Calculated properties

1. CsCuZrSe3 (space group Cmcm): HSE06, on r²SCAN+rVV10's cells HSE06 gap's slope with pressure -29.6 meV per GPa, slope of the HSE06 band gap with the logarithm of the volume 1.11 eV
2. La2NbReN6 (space group R3): HSE06, on r²SCAN+rVV10's cells HSE06 gap's slope with pressure -17.2 meV per GPa
3. Ba2BeAs2 (space group Cmce): HSE06, on r²SCAN's cells HSE06 gap's slope with pressure -43.3 meV per GPa
4. calcium nitride chloride (space group R-3m): HSE06, on r²SCAN's cells HSE06 gap's slope with pressure -30.6 meV per GPa, slope of the HSE06 band gap with the logarithm of the volume 1.97 eV
5. Rb2MgZnBr6 (space group P4/m): HSE06, on r²SCAN's cells HSE06 gap's slope with pressure 162.6 meV per GPa, slope of the HSE06 band gap with the logarithm of the volume -4.94 eV
6. K3Na2Se4I (space group P6_3/mmc): HSE06, on r²SCAN+rVV10's cells HSE06 gap's slope with pressure 0.9 meV per GPa
7. rubidium indium diselenide (space group I-4m2): HSE06, on r²SCAN+rVV10's cells HSE06 gap's slope with pressure 99.0 meV per GPa
8. Na3YO3 (space group Pm-3m): HSE06, on r²SCAN's cells HSE06 gap's slope with pressure 15.5 meV per GPa, slope of the HSE06 band gap with the logarithm of the volume -1.43 eV
9. Rb2LiRhBr6 (space group Fm-3m): HSE06, on PBEsol's cells HSE06 gap's slope with pressure -28.0 meV per GPa
10. CsCu3O2 (space group P-3m1): HSE06, on r²SCAN's cells HSE06 gap's slope with pressure -61.1 meV per GPa
11. TlAuF4 (space group P4/mbm): HSE06, on r²SCAN's cells HSE06 gap's slope with pressure -245.9 meV per GPa
12. calcium triphosphide (space group P-1): HSE06, on r²SCAN's cells HSE06 gap's slope with pressure -75.2 meV per GPa